Simulation summary

Q: What does PBEsol on r2SCAN geometries give for solute Be atoms in RuAl (ruthenium monoaluminide) in Pm-3m (chemical-potential range limited by precipitation of the pure elements or by vacancies forming spontaneously, without other compounds as competing phases) (remark: the same calculation in r2SCAN missed its lab check; this route is in doubt)?
A: The equilibrium Ea for Ru-vacancy-assisted diffusion from the ground-state site, Ru-rich is 4.69 eV, the equilibrium activation energy Q for diffusion via Al vacancies in the Ru-rich limit, measured from its lowest-energy site is 5.60 eV, the equilibrium activation energy Q for diffusion via Ru vacancies in the Al-rich limit, measured from its lowest-energy site is 2.69 eV and the equilibrium Ea for Al-vacancy-assisted diffusion from the ground-state site, Al-rich is 8.61 eV.